GGA-PBEsol predicts that InMn (P6/mmm) (+2% uniaxial strain along [11-20]) (remark: without LO-TO splitting) has a highest optical phonon frequency at Γ of 252 1/cm. PET-OMat-S (machine-learned potential) predicts that Cr2FeAl (Pmmm) (remark: without LO-TO splitting) has a highest optical phonon frequency at Γ of 408 1/cm. PBEsol+D3(BJ) gives BiLi2Rb (R-3m) (remark: without LO-TO splitting) a highest optical phonon frequency at Γ of 378 1/cm. r²SCAN gives Sc2HgSe2Te2 (C2) (remark: without LO-TO splitting) a highest optical phonon frequency at Γ of 280 1/cm.